Computed values

- ordered Cs0.5Rb0.5InBr3 in Cm: optB86b-vdW (remark: doubtful) hole mass (harmonic mean over directions) 1.583 m_e
- Rb2TlInBr4 in P2/m: r2SCAN (remark: doubtful) hole mass (harmonic mean over directions) 2.358 m_e
- LaGa6AlN8 in P-42m: WC hole mass (harmonic mean over directions) 1.290 m_e
- RhScAl2S6 in R-3: LDA hole mass (harmonic mean over directions) 1.509 m_e
- SrCaO2 in R-3m: LDA hole mass (harmonic mean over directions) 0.806 m_e
- ordered CdSn0.5Si0.5As0.5Sb1.5 in P1: r2SCAN+rVV10 hole mass (harmonic mean over directions) 0.071 m_e, energy of mixing from Cd2Sn2AsSb3 and Cd2Si2AsSb3 in the C2 structure 2.252 meV/atom
- ordered Ge0.5Sn0.5SSe in Pm: BEEF-vdW (remark: doubtful) hole mass (harmonic mean over directions) 0.705 m_e
- Ni2TaPO7 in Cm: PBEsol (remark: not the ground state) hole mass (harmonic mean over directions) 3.899 m_e, shear modulus (Hill average) 44.83 GPa, Young's modulus (Hill average) 120.4 GPa, largest spin moment on one atom 1.585 μB, Poisson's ratio (Hill average) 0.343, longitudinal speed of sound in a polycrystal 5.733 km/s
- Sr2AuP in Fm-3m: PBEsol hole mass (harmonic mean over directions) 0.152 m_e, shear modulus (Hill average) 30.69 GPa, Young's modulus (Hill average) 76.64 GPa, elastic constant C11 108.6 GPa, elastic constant C12 21.99 GPa
- CdBe2S2Se in C222: HLE17 hole mass (harmonic mean over directions) 0.618 m_e
- YZnSbO in P4/nmm: PBEsol (remark: doubtful: the gap is so narrow that the bands may be inverted) hole mass (harmonic mean over directions) 0.301 m_e
- In3BiTa4O16 in P1: HSE06 (remark: doubtful) hole mass (harmonic mean over directions) 3.444 m_e
- In2AlP2Sb in Cm: r2SCAN (remark: doubtful) hole mass (harmonic mean over directions) 0.408 m_e
- AgSnGaF6 in P312: r2SCAN (remark: doubtful) hole mass (harmonic mean over directions) 3.307 m_e
- La2YScO6 in R3: r2SCAN+D3(BJ) hole mass (harmonic mean over directions) 1.538 m_e, highest zone-centre vibration of the computed cell 584.0 cm⁻¹
- SnWMoS6 in Cm: mBJ hole mass (harmonic mean over directions) 1.430 m_e
- NaTlAg2Te2 in P-3m1: r2SCAN (remark: doubtful) hole mass (harmonic mean over directions) 0.603 m_e
- Fr2MoOCl5 in I4mm: PBEsol hole mass (harmonic mean over directions) 2.877 m_e, shear modulus (Hill average) 5.54 GPa, Young's modulus (Hill average) 14.17 GPa, elastic constant C11 16.70 GPa, elastic constant C12 5.62 GPa, elastic constant C13 8.51 GPa
- Al3As2Sb in P63mc: PBEsol hole mass (harmonic mean over directions) 0.249 m_e, shear modulus (Hill average) 33.81 GPa, Young's modulus (Hill average) 86.27 GPa, elastic constant C11 113.4 GPa, elastic constant C12 43.50 GPa
- RbTlSe in R3m: r2SCAN hole mass (harmonic mean over directions) 0.941 m_e
- ordered LaI2.5Br0.5 in Amm2: rVV10 hole mass (harmonic mean over directions) 0.625 m_e, shear modulus (Hill average) 11.05 GPa, Young's modulus (Hill average) 28.42 GPa, highest zone-centre vibration of the computed cell 149.7 cm⁻¹, energy of mixing from LaI3 and LaBr3 in the Cmcm structure 4.196 meV/atom, Poisson's ratio (Hill average) 0.286
- Al6GaP3As4 in R3m: PBEsol hole mass (harmonic mean over directions) 0.262 m_e
- Rb2AuI in Fm-3m: rSCAN hole mass (harmonic mean over directions) 0.790 m_e
- Ba3Sc2Cu2O5S2 in I4/mmm: vdW-DF-C09 hole mass (harmonic mean over directions) 1.131 m_e
- Sc3InGa2N6 in Pmmm: r2SCAN hole mass (harmonic mean over directions) 0.280 m_e
- InGa3Al2P6 in Pmm2: r2SCAN hole mass (harmonic mean over directions) 0.388 m_e
- LuAuTe2 in R-3m: r2SCAN hole mass (harmonic mean over directions) 0.298 m_e
- ordered In0.5Al0.25Ga0.25Se in P1: r2SCAN hole mass (harmonic mean over directions) 0.370 m_e, shear modulus (Hill average) 10.46 GPa, Young's modulus (Hill average) 26.11 GPa, highest zone-centre vibration of the computed cell 382.1 cm⁻¹, energy of mixing from InAlSe2 and InGaSe2 in the P-1 structure 1.666 meV/atom, Poisson's ratio (Hill average) 0.247
- Ag3Sb11 in Cm: TM (remark: doubtful) hole mass (harmonic mean over directions) 0.285 m_e
- MgTl2O2 in R-3m: r2SCAN+D3(BJ) hole mass (harmonic mean over directions) 0.637 m_e
- RbBiSeTe in R3m: mBEEF (remark: doubtful) hole mass (harmonic mean over directions) 1.505 m_e
- PbHg3TeSe3 in Cm: TASK (remark: doubtful) hole mass (harmonic mean over directions) 1.397 m_e